Computed values

rev-vdW-DF2//r²SCAN+rVV10 run on a-SiO2 (4.1 F/nm²), etch step (*O)SiF3 + *Si-F → *O-*Si + SiF4(g) (SiF4 leaving, with a neighbour's F; once the site has reacted with 2 HF), Si site, reactant r(Si-F) = 1.56, 1.57, 1.57 Å and r(Si-O) = 1.60 Å, rupture of the 1.60 Å bond, A_cell = 1.45 nm² (remark: r2SCAN+rVV10 missed its lab check on barriers; one patch of a glass that a learned potential made; one site of one small amorphous model; the surface is metastable, as it has a lower form) finished: activation barrier = 3.12 eV, reverse barrier (from the adsorbed products) = 1.20 eV
HSE06-D3(BJ)//r²SCAN+rVV10 run on otherwise clean Ge(001)-2×1, reaction I* + H* → HI(g) (recombinative desorption) at the two atoms of one dimer (Ge-I and Ge-H), 2.56 nm² cell (remark: r2SCAN+rVV10 missed its lab check on barriers; a lower path may exist; no saddle was found) finished: activation barrier = 2.28 eV
r²SCAN+rVV10 run on Si(110):H (one H per top-layer Si), reaction Si-H* + Si2Cl6 → Si-Si(SiCl3)Cl2* + HCl (ligand exchange on a hydrogen-ended surface; SiCl3 = trichlorosilyl), calculated in a cell of 1.25 square nanometers (remark: not checked against measurements) finished: activation barrier (from the adsorbed state) = 2.55 eV, transition-state energy (relative to the separated reactants) = 2.16 eV, reverse barrier (from the adsorbed products) = 1.61 eV, overall barrier (largest rise from any state to a later one, desorption included) = 2.55 eV